With DFT-r2SCAN, we obtain for a Se dopant on a N site in AgCNS (Pnnm) (Se doping level: 25%) a total spin magnetic moment of the cell of 1 μB and a maximum local spin moment of 0.368 μB.
Calculations on Fe substituting for In (next to 2 P and 2 Sb) in In4P3Sb (Pmm2) (1 in 16) with MS1 yield a total spin magnetic moment of the cell of 3 μB and a maximum local spin moment of 2.858 μB.
With DFT-HSE06, we obtain for a neutral native Nb interstitial in wolframite-type iron(III) niobate (supercell of 24 atoms) (remark: doubtful: a label or description may not fit the structure that was computed) a total spin magnetic moment of the cell of 15 μB.
With TM, we obtain for a Sb dopant on a Ge site in AlGeO5Y (Pbam) (substitution level 1/4) a total spin magnetic moment of the cell of 1 μB and a maximum local spin moment of 0.240 μB.
With EV93, we obtain for a neutral N vacancy (site 2 of 3) in Ca2MnN4W (Pmn21) (supercell of 32 atoms) a total spin magnetic moment of the cell of 1.003 μB and a maximum local spin moment of 4.196 μB.
Calculations on a Zn dopant on an Ag site in AgF4NaO4V2 (P2/c) (substitution level 1/4) with DFT-PBEsol yield a total spin magnetic moment of the cell of 1 μB and a maximum local spin moment of 0.250 μB.
With r²SCAN+rVV10, we obtain for a Nb dopant on a Ca site in CaGa4O7 (C2/c) (substitution level 1/4) (remark: doubtful: the moment doesn't fit the electron count, so bands are partly filled on this k-mesh) a total spin magnetic moment of the cell of 2.037 μB and a maximum local spin moment of 1.194 μB.
Calculations on a Nb dopant on a Cd site in zinc-blende cadmium telluride (F-43m) (Nb doping level: 6.25%) with WC (remark: doubtful: the moment doesn't fit the electron count, so bands are partly filled on this k-mesh) yield a total spin magnetic moment of the cell of 2.75 μB and a maximum local spin moment of 1.554 μB.
Calculations on Br substituting for O (site 1 of 4) in TaVO5 (Pnma) (1 in 20) with MS0 yield a total spin magnetic moment of the cell of 1 μB and a maximum local spin moment of 0.830 μB.
With DFT-PBEsol, we obtain for a Cu dopant on a Ge site in scheelite-type zirconium germanate (substitution level 1/4) a total spin magnetic moment of the cell of 1 μB and a maximum local spin moment of 0.352 μB.
With r²SCAN+D4, we obtain for F16La3Na3O2Sr3 (P1) (well-separated dopants) a total spin magnetic moment of the cell of 2 μB and a maximum local spin moment of 0.901 μB.
With DFT-r2SCAN, we obtain for a Pt dopant on an Ag site in AgBr3Rb2 (Pnma) (substitution level 1/8) a total spin magnetic moment of the cell of 1 μB and a maximum local spin moment of 0.681 μB.
Calculations on a neutral Mg vacancy (5-fold site) in Mg3MnN3 (Cmcm) (supercell of 28 atoms) with DFT-PBEsol yield a total spin magnetic moment of the cell of 1.959 μB and a maximum local spin moment of 1.489 μB.
Calculations on an As dopant on a Se site in magnesium indium selenide (P-42m) (substitution level 1/16) with DFT-PBEsol yield a total spin magnetic moment of the cell of 1 μB and a maximum local spin moment of 0.416 μB.
Calculations on a P dopant on an O site in scandium oxyfluoride (P41212) (substitution level 1/16) with DFT-r2SCAN yield a total spin magnetic moment of the cell of 1 μB and a maximum local spin moment of 0.482 μB.
Calculations on a neutral Se vacancy (site 2 of 4) in CrPSe4 (P-1) (supercell of 36 atoms) with TASK yield a total spin magnetic moment of the cell of 17.99 μB and a maximum local spin moment of 3.538 μB.
Calculations on a neutral In vacancy (site 2 of 6) in In3AlAs4 (Cm) (48-atom cell) with r²SCAN+D3(BJ) (remark: doubtful: the moment doesn't fit the electron count, so bands are partly filled on this k-mesh) yield a total spin magnetic moment of the cell of 0.651 μB and a maximum local spin moment of 0.136 μB.
Calculations on Bi substituting for Mg in orthorhombic MgGeN2 (Pna21) (12.5% Bi) with DFT-r2SCAN yield a total spin magnetic moment of the cell of 1 μB and a maximum local spin moment of 0.190 μB.
With r²SCAN+rVV10, we obtain for a neutral Ga vacancy (next to 1 In and 3 S) in In4Ga4S3Se5 (P3m1) (48-atom cell) (remark: doubtful: the moment doesn't fit the electron count, so bands are partly filled on this k-mesh) a total spin magnetic moment of the cell of 0.625 μB and a maximum local spin moment of 0.051 μB.
Calculations on a Co dopant on a Mg site in wurtzite magnesium telluride (substitution level 1/24) with PBEsol+U+SOC yield a total spin magnetic moment of the cell of 2.988 μB, a maximum local spin moment of 2.503 μB and a largest single-atom μ_orb (magnitude) of 0.196 μB.
With r²SCAN+rVV10, we obtain for a neutral O interstitial in Cr2TiO4 (Fddd) (28-atom cell) (remark: doubtful: it relaxed to a cell whose proportions differ from the given one's by over 8%) a total spin magnetic moment of the cell of 0.000 μB and a maximum local spin moment of 3.098 μB.
With DSH, we obtain for Cd substituting for In (site 2 of 2) in Y2ScIn3Se6 (C2/m) (1 in 12) (remark: doubtful) a total spin magnetic moment of the cell of 1 μB.
Calculations on Hf substituting for La in Cs2LaLuS4 (P-3m1) (1 in 4) with MVS (remark: doubtful) yield a total spin magnetic moment of the cell of 0.353 μB and a maximum local spin moment of 0.067 μB.
With DFT (LDA), we obtain for As substituting for Se (next to 3 Cd and 1 Mg) in MgCd5S2Se4 (R3) (1 in 8) (remark: doubtful: the moment doesn't fit the electron count, so bands are partly filled on this k-mesh) a total spin magnetic moment of the cell of 0.778 μB and a maximum local spin moment of 0.370 μB.
With r²SCAN+D3(BJ), we obtain for a neutral native As interstitial in Al5As6In (C2) (supercell of 48 atoms) a total spin magnetic moment of the cell of 1 μB and a maximum local spin moment of 0.190 μB.
With BLYP, we obtain for a Rh dopant on a Mg site (4-fold site) in Mg3Nb6O11 (P-3m1) (substitution level 1/6) a total spin magnetic moment of the cell of 2.986 μB and a maximum local spin moment of 1.914 μB.
With r²SCAN+rVV10, we obtain for a Mo dopant on a Ti site in Ruddlesden-Popper strontium orthotitanate (I4/mmm) (substitution level 1/5) (remark: doubtful: the moment doesn't fit the electron count, so bands are partly filled on this k-mesh) a total spin magnetic moment of the cell of 1.778 μB and a maximum local spin moment of 0.951 μB.
Calculations on a Ga dopant on a Zn site in barium zinc pyrophosphate (P-1) (substitution level 1/4) with DFT-r2SCAN yield a total spin magnetic moment of the cell of 1 μB and a maximum local spin moment of 0.258 μB.
Calculations on a neutral Li interstitial in K2O2Pd (Cmc21) (supercell of 30 atoms) with r²SCAN+D3(BJ) yield a total spin magnetic moment of the cell of 1 μB and a maximum local spin moment of 0.669 μB.
With r²SCAN+D3(BJ), we obtain for a Ge dopant on an As site (site 1 of 2) in AgAs5Ba8 (I-4) (Ge doping level: 20%) a total spin magnetic moment of the cell of 1 μB.
With DFT-r2SCAN, we obtain for a neutral K vacancy in KMnCO3F (P-6c2) (42-atom cell) (remark: not the ground state) a total spin magnetic moment of the cell of 29 μB and a maximum local spin moment of 4.217 μB.
With DFT (LDA), we obtain for neutral Ga on the P site (next to 4 Ga) in Ga4InP4Sb (Imm2) (supercell of 30 atoms) (remark: doubtful) a total spin magnetic moment of the cell of 0.180 μB and a maximum local spin moment of 0.032 μB.